Simulation summary

| Formula | Method | Remark | Result |
|---|---|---|---|
| a-Fe67P19B14 | r2SCAN | a learned potential made the glass | ρ 6.871 g/cm³; average number of nearest neighbors per atom 11.64; mean bond distance 2.472 Å; E_form -0.105 eV atom⁻¹ |
| a-Ta60Si40 | r2SCAN | a learned potential made the glass | ρ 12.2 g/cm³ |